CsTi₂W₇Si₁₈N₃₆ (0001) surface (P6̄m2); r2SCAN; surface energy: 0.09 J/m2
Zr₂₄IrO₄₇ (001) surface (P1); r2SCAN; surface energy: 1.11 J/m2
NiRh₂Bi₆ (103) surface (Pnnm), no spin; r2SCAN; surface energy: 0.64 J/m2
BaLaPd4Si4 (P4/mmm), (102) surface; r2SCAN (remark: perhaps lowered by a distortion); surface energy: 0.98 J/m2
YbNi₂As₂ (112) surface (P4/nmm), no spin; r2SCAN; surface energy: 0.95 J/m2
Ta2Be17 (R-3m), (11-20) surface; r2SCAN; surface energy: 2.72 J/m2
Cu₂TaPdTe₄ (102) surface (P4̄2m); r2SCAN; surface energy: 0.54 J/m2
HfNiAl (202̄1) surface (P6̄2m), no spin; r2SCAN; surface energy: 2.24 J/m2
MoZn₄In₈Sn₃Sb₁₅Te (100) surface (Pm); r2SCAN+rVV10; surface energy: 0.59 J/m2
Heusler Ru₂HfSn (331) surface (Fm3̄m); r2SCAN; surface energy: 2.48 J/m2
CeThO4 (P-3m1), (0001) surface; r2SCAN+rVV10; surface energy: 0.62 J/m2
Ni9Cu3Ge4P2 (P-62m), (10-13) surface, no spin; r2SCAN; surface energy: 1.15 J/m2